{"compound": "amorphous InGaZnO4 (cooled at 270 K/ps)", "system": "O atom (bonded to 2 In, 1 Ga and 1 Zn; 3.39 Å from the defect) at an O vacancy holding one H (charge -1; as H on metal; the missing O was bonded to 2 In and 2 Zn; nearest metals Zn at 1.7 Å, Zn at 1.9 Å, In at 2.7 Å, In at 2.7 Å and Ga at 3.2 Å)", "method": "LAK on r²SCAN geometries", "remark": "such values missed their lab check; a learned potential made the glass; metals trap two of the electrons, and in HSE06 such forms are almost never as stable as charge +1; includes a lasting rearrangement of the glass", "quadrupole coupling C_Q of ¹⁷O [MHz]": -1.96}